Simulation summary

DFT-r2SCAN run on alpha-lanthanum disulfide (space group P2_1/c, no. 14) finished: formation energy per atom = -2.17 eV atom⁻¹; vs experiment: LaS2 (phase not stated): formation enthalpy = -156.7 kcal/mol (298 K)
DFT-PBEsol run on NbPt2Pd6 (space group C2/m) finished: formation energy per atom = -0.33 eV atom⁻¹
mBEEF run on Sr3SnGe2F18 (space group Immm) (remark: doubtful: it includes the strain energy of another functional's geometry) finished: formation energy per atom = -3.30 eV atom⁻¹
PET-OMAD-S (machine-learned potential) run on tetragonal MoP2Ti2 (space group P4/mbm, no. 127) finished: formation energy per atom = -1.09 eV atom⁻¹